Calculated properties

Calculations on the reaction Ru(dmbd)(CO)3 → Ru(dmbd)(CO)2* + CO (Ru(dmbd)(CO)3 = tricarbonyl(2,3-dimethylbutadiene)ruthenium) on amorphous Si2N2O with 1.7 NH2, 3.4 OH and 3.4 NH per nm² (1.18 nm² cell) with r2SCAN+rVV10 (remark: its edge-sharing tetrahedra may be unusually reactive; one patch of a glass that a learned potential made; the slab has a lower form) yield an interatomic distance across the newly formed Ru–O bond in the relaxed product of 2.35 Å. With r2SCAN+rVV10, we obtain for the reaction O-H* + RuCp2 → O-Ru(C5H5)* + CpH (RuCp2 = bis(cyclopentadienyl)ruthenium) on Ru(0001) surface covered by disordered RuO2 with 3.8 OH/nm² (Ru native-oxide model) (cell footprint 1.57 nm²) (remark: one patch of a glass that a learned potential made) an interatomic distance across the newly formed Ru–O bond in the relaxed product of 1.96 Å.